DFT results

elementary step SiI3OCH(CH3)2* → CH3CH(CH3)O* + SiI3* over Si/Ti-terminated C54-TiSi2(131) with lattice axes ordered a < b < c by rev-vdW-DF2 (remark: this method missed its lab check; it probably has a faster way to split) => energy of the transition state relative to the gas-phase reactant -2.46 eV
rutile germanium dioxide, substitutional Ni on the Ge site (NiGe), charge -1, spin 1/2, about D2h symmetry, nucleus: Ge with 6 O at 1.81 to 1.92 Å, 3.43 Å from the atom with the most spin, mean of 4 alike by DD-PBE0 on HSE06 geometries => quadrupole coupling eQVzz/h of ⁷³Ge 30.9 MHz, net spin on the atom (in its Voronoi cell) 0.002 electrons